Computed values

Calculations on the gas-phase ligand-exchange reaction SiH2Cl2 + BH3 → SiH3Cl + BH2Cl with CCSD(T)//ωB97X-D3(BJ) (remark: not checked against measurements) yield a reaction enthalpy ΔHr (298 K) of -5.3 kJ mol⁻¹.

Calculations on the gas-phase reaction Mg(acac)2 + H2O → Mg(OH)(acac) + Hacac (acac: acetylacetonato) with CCSD(T)//PBE0-D3(BJ) (remark: not checked against measurements) yield a ΔrH(298 K) of 142.1 kJ mol⁻¹.

With CCSD(T)//PBE0-D3(BJ), we obtain for the gas-phase reaction ZnH(OSiMe3) → Zn + SiMe3(OH) (remark: not checked against measurements) a ΔrH(298 K) of 64.6 kJ mol⁻¹.

With PBE0-D3(BJ), we obtain for the gas-phase reaction Al(CH3CH(CH2)CH3)2(CH2CHCH2) → Al(CH3CH(CH2)CH3)(CH2CHCH2) + CH3CH(CH2)CH3 (remark: not checked against measurements) a heat of reaction, ΔH, at 298 K of 296.1 kJ mol⁻¹ and a ΔS_rxn (298 K, 1 bar) of 204 J/(mol K).

With r2SCAN-D4//PBE0-D3(BJ), we obtain for the gas-phase reaction AlBr3 + H2S → AlBr2(SH) + HBr (remark: not checked against measurements) a ΔrH(298 K) of 39.3 kJ mol⁻¹.

Calculations on the gas-phase reaction Ta(NtBu)(NEtMe)3 + HF → Ta(NtBu)F(NEtMe)2 + HNEtMe with ωB97M(2)//PBE0-D3(BJ) (remark: not checked against measurements) yield a ΔrH(298 K) of -86.6 kJ mol⁻¹.

With r2SCAN-D4//PBE0-D3(BJ), we obtain for the gas-phase reaction GeCl3(NMe2) → GeHCl3 + MeN=CH2 (remark: not checked against measurements) a ΔrH(298 K) of 120.2 kJ mol⁻¹.

With r2SCAN-D4//PBE0-D3(BJ), we obtain for the gas-phase reaction Ni(dmamp)2 + H2 → NiH(dmamp) + Hdmamp (dmamp: 1-dimethylamino-2-methyl-2-propoxo) (remark: not checked against measurements; a ground state's spin is unsure; the program warned about an electronic state) a ΔrH(298 K) of 171.1 kJ mol⁻¹.